r²SCAN-D4//ωB97X-D3(BJ) gives the gas-phase dissociative ionization e⁻ + MoCp2H2 → MoCp2H⁺ + H + 2 e⁻ (remark: not checked against measurements) a thermochemical threshold energy at 0 K of 8.78 eV.
r²SCAN + defect scattering theory gives Co on Ir's site in IrAl (Pm-3m) (remark: not checked against measurements; may not be converged with the cell's size; spin-orbit coupling would change it) a residual resistivity in the dilute limit of 4.25 μΩ cm per at.%.
ωB97M-V//r²SCAN+rVV10 predicts that acetylacetone (enol) adsorbed on Si0.5Ge0.5(100)-(2×1), with one Cl on each dimer atom (coverage 0.82 per nm², intact) (remark: not checked against measurements; one random arrangement of the alloy) has an adsorption energy (negative if bound) of -0.42 eV.
PBEsol + Landauer transport predicts that Cl substituting for Ru at the Σ5 (210)[001] symmetric tilt grain boundary in CsCl-type RuAl (2.51 solute atoms per nm²) (remark: the same calculation in r2SCAN missed its lab check on pure metals' clean boundaries; the solute changed the boundary's structure; may not be converged) has a specific resistance added to the clean boundary's of -0.050 fΩ m², a specific resistance of 1.65 fΩ m², a mean electron reflection probability of 68.9 % and a Landauer conductance per area of 0.4176 ×10¹⁵ S/m².
ωB97X-D3(BJ) predicts that gaseous GaH(OMe)2 (name: hydridodimethoxogallium) has a zero-point energy of 2.478 eV.
DFT (r2SCAN) gives the (431) twin in C11b-type MoSi<sub>2</sub> (remark: not checked against measurements) a grain boundary energy of 1.594 J/m² and an excess volume per area of 0.20 Å.
LAK on r²SCAN geometries gives a Ga atom (neighbours O at 1.81, 1.88 and 1.90 Å; nearest metal Zn at 2.92 Å; 1.73 Å from the defect) with the most spin in its sphere at an O vacancy (charge +1; the missing O was bonded to 2 Ga and 1 Zn; nearest metals Ga at 1.7 Å, Ga at 1.8 Å, Zn at 2.0 Å, Ga at 2.7 Å and Zn at 3.4 Å) in amorphous oxide with a metal composition of In:Ga:Zn = 1:3:2 (remark: not checked against measurements; a learned potential made the glass; the isotropic part lacks core polarization; this form is never the stable one in HSE06) an isotropic ⁶⁹Ga hyperfine coupling of 1663 MHz, a principal ⁶⁹Ga hyperfine value (smallest in size) of 1590 MHz, a principal ⁶⁹Ga hyperfine value (middle in size) of 1592 MHz and a principal ⁶⁹Ga hyperfine value (largest in size) of 1808 MHz.
scalar-relativistic r²SCAN gives a pair of neutral Ar and Xe atoms in vacuum (interaction energy as a fraction of the bare internuclear repulsion, lowest state identified) (remark: this method missed its lab check on noble gases' repulsion below 80 eV) a screening function (0.25 Å apart) of 0.179, a screening function (0.3 Å apart) of 0.141, a screening function (0.35 Å apart) of 0.111, a screening function (0.4 Å apart) of 0.0895, a screening function (0.45 Å apart) of 0.0735 and a screening function (0.5 Å apart) of 0.0614.
RPBE on rev-vdW-DF2 geometries predicts that one Al atom on a perfect, vacancy-free 1H-NbS<sub>2</sub> ML sheet (freestanding) (remark: not checked against measurements) has a barrier to pass through the sheet from where it lands of 2.75 eV.
r²SCAN+rVV10 predicts that one H2O molecule in amorphous H<sub>12</sub>Si<sub>108</sub> (a-Si:H, 10 at.% H) (most stable site in a single supercell, center 2.69 Å from the nearest unperturbed host atom, shortest guest–host distance d(H–H) = 1.89 Å, static) (remark: a learned potential made the glass; for the intact gas, which may also react with the glass) has a harmonic wavenumber of the guest with the glass held still (7th highest mode) of 110 cm-1 and a harmonic wavenumber of the guest with the glass held still (8th highest mode) of 80 cm-1.
r²SCAN+rVV10 predicts that polar orthorhombic (Pca21) HfO2 with La on 6.25% of the cation sites, Ce on 3.12% of the cation sites and compensating vacancies on 1.56% of the O sites (stress-free, one quasi-random Hf29La2CeO63 cell, uniform polarization reversal with oxygen crossing the cation planes, through Pbcm) (remark: this method missed its lab check; real films switch at far lower fields) has an intrinsic coercive field from the path's steepest slope (forward) of 16.7 MV/cm and an intrinsic coercive field from the path's steepest slope (backward) of 16.8 MV/cm.
r²SCAN+rVV10//rev-vdW-DF2 predicts that O2 adsorbed on Rh(211) precovered with 16.9 O per nm² (1.07 nm² cell) (remark: the same calculation in rev-vdW-DF2 missed its lab check on clean surfaces; the surface itself rearranges; the energy of spin polarization is rev-vdW-DF2's; the layer rearranges into a higher form than its reference, and a lower one may exist; the layer has a lower arrangement that the search missed; may include a further rebuilding of the surface; the layer is metastable; the slab's lower magnetic state isn't used) has an adsorption energy (negative if bound) of -2.27 eV.
transition-state theory on rev-vdW-DF2//r²SCAN+rVV10 gives MoF6 adsorbed on TiN(111), with a full layer of O in the places of the next N, and H on one O in three (0.93 nm² cell) (remark: not checked against measurements; includes a rearrangement of the surface) a Arrhenius activation energy of molecular desorption (250 °C) of 1.36 eV, a log10 of the rate constant of molecular desorption in s⁻¹ (150 °C) of 0.3, a log10 of the rate constant of molecular desorption in s⁻¹ (250 °C) of 3.4, a log10 of the rate constant of molecular desorption in s⁻¹ (350 °C) of 5.5 and a log10 of the rate constant of molecular desorption in s⁻¹ (450 °C) of 6.9.
r²SCAN on r²SCAN+rVV10 geometries gives the reaction Si-C + NH3 → Si-NH2 + H-C of one molecule with one Si-C bond in hybrid organosilica glass (SiCOH) with CH<sub>2</sub> substituted for one in four bridging oxygens (simulation cell Si<sub>32</sub>C<sub>16</sub>O<sub>48</sub>H<sub>32</sub>) (one site picked for a low-lying product, d(Si–C) = 1.84 Å, attacked Si bound to 3 O + 1 C, leaving C to 2 H + 2 Si, ∠Si–C–X = 106°, 111°, 117°) (remark: barely checked against measurements; the glass is a bond-switching model; probably about 0.2 eV too low, to judge by coupled cluster on molecules) a transition-state energy (relative to the free gas and the empty glass) of 2.10 eV and an activation barrier (from the molecule's lowest state beside the bond) of 2.37 eV.
r²SCAN + Boltzmann transport with a constant mean free path predicts that CaCu4P2 (P42/mnm) (r2SCAN structure) (remark: not checked against measurements) has a transverse orbital magnetoresistance Δρ/ρ (averaged over three axes, with field times mean free path at 100 T nm) of 1.4 %, a transverse orbital magnetoresistance Δρ/ρ (averaged over three axes, with field times mean free path at 1000 T nm) of 40 %, a longitudinal orbital magnetoresistance Δρ/ρ (averaged over three axes, with field times mean free path at 100 T nm) of 0.95 % and a longitudinal orbital magnetoresistance Δρ/ρ (averaged over three axes, with field times mean free path at 1000 T nm) of 21 %.
r²SCAN-D4//ωB97X-D3(BJ) gives the gas-phase dissociative ionization e⁻ + Sn(OH)(Me-amd) → Sn(Me-amd) + OH⁺ + 2 e⁻ (Me-amd: N,N'-dimethylacetamidinato) (remark: not checked against measurements) a thermochemical threshold energy at 0 K of 16.82 eV.
transition-state theory on rev-vdW-DF2//r²SCAN+rVV10 predicts that (dimethylamino)dimethyl(octyl)silane adsorbed on clean copper (111) surface (10 Pa gas pressure, 1.48 nm² cell) (remark: this method missed its lab check on desorption; crowded by its periodic images) has a log10 of the equilibrium fractional coverage by the intact molecule, ignoring reactions (250 °C) of -3.4.
DFT (PBEsol) predicts that Gd-doped monoclinic HfO<sub>2</sub> (P21/c) with Gd on 6.25% of cation sites and charge-compensating vacancies on 1.56% of O sites (cell and ions relaxed to zero stress, single Hf<sub>30</sub>Gd<sub>2</sub>O<sub>63</sub> SQS cell) (remark: not checked against measurements) has an energy relative to the polar Pca21 phase of -47.7 meV per formula unit.
r²SCAN-D4//ωB97X-D3(BJ) predicts that the gas-phase dissociation Pd(CO)3 → Pd(CO)2 + CO (remark: not checked against measurements) has a bond dissociation energy at 0 K of 0.96 eV.
HISS predicts that defect complex of an oxygen vacancy and an added nitrogen atom near the a-HfO<sub>2</sub>/a-InGa<sub>3</sub>Zn<sub>2</sub>O<sub>8</sub> heterointerface (2.5 Å into the a-InGa<sub>3</sub>Zn<sub>2</sub>O<sub>8</sub> from interface 1) (remark: one site in one model; a metastable level in HSE06; the glass itself may hold the carrier; includes a wider rearrangement of the stack; the same calculation in HSE06 missed its lab check) has a transition level above valence band of amorphous InGa3Zn2O8 (+3/+2) of 2.91 eV.
RPBE + dilute-defect thermodynamics with r²SCAN vibrations predicts that a Pt-on-Al antisite (Pt<sub>Al</sub>) in PtAl<sub>2</sub> (Fm-3m) (remark: not checked against measurements) has a log10 of the equilibrium concentration per lattice site at 400 °C (stoichiometric crystal) of -17.8, a log10 of the equilibrium concentration per lattice site at 400 °C (0.2 at.% excess Al) of -24.5 and a log10 of the equilibrium concentration per lattice site at 400 °C (0.2 at.% excess Pt) of -13.8.
ωB97M-V/SMD//B3LYP-D4 with no outer waters gives the conversion of [Ni(H<sub>2</sub>O)<sub>6</sub>]²⁺ to dissolved [Ni(C<sub>2</sub>O<sub>4</sub>)(H<sub>2</sub>O)<sub>4</sub>] in water with uptake of one C<sub>2</sub>O<sub>4</sub>²⁻ and loss of 2 H<sub>2</sub>O (ligand, in any protonation state: oxalate) (remark: this method missed its lab check; the method's mean absolute error on like measurements is 8.1 log units) a log10 of the binding constant at 25 °C of 15.4 and a standard Gibbs energy of reaction at 25 °C of -87.6 kJ/mol.
LAK with a full core hole on r²SCAN geometries gives an O atom (neighbours Ga at 1.83 Å (which has 4 O), Zn at 1.93 Å (4 O), In at 2.10 Å (5 O)) in melt-quenched amorphous InGaZnO<sub>4</sub> (quench rate 270 K/ps) (no defects, quench #1, broadening = 1 eV, energy calibrated to expt. ZnO peak) (remark: such values missed their lab check; a learned potential made the glass) an onset of the O K-edge absorption (where the cross-section reaches 0.25 Mb) of 531.92 eV, a centroid of the O K-edge absorption (over 528 to 548 eV) of 538.38 eV, a peak energy of the O K-edge absorption (1st of 2 peaks) of 534.8 eV and a peak energy of the O K-edge absorption (2nd of 2 peaks) of 538.4 eV.
ωB97M-V//ωB97X-D3(BJ) predicts that the gas-phase dissociation Zn(OH)(iPr-amd)⁻ → Zn(iPr-amd) + OH⁻ (iPr-amd: N,N'-diisopropylacetamidinato) (remark: not checked against measurements; the ion is at best metastable; a dipole-bound anion wouldn't show in this basis) has a dissociation energy at 0 K of 2.35 eV.